Simulation summary

We ran r²SCAN on SnPb2TeO4Br2 [Amm2] and found that its computed band gap is 1.74 eV.
When β-O [R-3m] (at 0.5 GPa) is calculated with HSE06+D3 (remark: doubtful: the pseudopotential, basis or grid may have caused an error), the computed band gap is 4.09 eV.
Experiment gives CdS0.8Te0.2 (alloy) an optical gap of 2.0 eV (film, direct allowed transition, Tauc plot). When Cd5S4Te [I-4] is calculated with HSE06, the computed band gap is 1.87 eV.
We ran HSE06 on MgV2O4 [Cmcm] (spins alternating (010) planes) (remark: doubtful) and found that its computed band gap is 2.19 eV.
We ran SCAN on Pd2NiPtGe2 [P-4m2] (on the lattice of Pd2CoNiGe2) and found that its computed band gap is 0.00 eV.
When Ba2CdS3 [Pnma] is calculated with HISS, the computed band gap is 3.40 eV.
When Cr3Cu [P63/mmc] is calculated with r²SCAN, the computed band gap is 0.00 eV.
We ran r2SCAN-L on AlGaSnBi2 [P4/nmm] and found that its computed band gap is 0.00 eV.
We ran optB88-vdW on MoSbBi [C2/m] and found that its computed band gap is 0.00 eV.
When AgZnSeH [R-3m] (on the lattice of NaZnSeH) is calculated with LDA, the computed band gap is 1.08 eV.
When Pb4Nb2O9 [P63/m] is calculated with vdW-DF-C09, the computed band gap is 2.65 eV.
When Sn3ZrS3Se5 [P3m1] is calculated with HSE06, the computed band gap is 1.34 eV.